Computed values

## ZrSi₂ [No. 15], Zn_Si center (next to 2 Si and 6 Zr), 1/20 substitution
DFT-r2SCAN results
substitution energy: 0.21 eV

## ordered Mg₀.₂₅Cd₀.₇₅S₀.₇₅Te₀.₂₅ [No. 8], Bi_Te center (next to 3 Cd and 1 Mg), 1/4 substitution
r2SCAN+D4 results
remark: doubtful: it includes the strain energy of another functional's geometry
substitution energy: 2.10 eV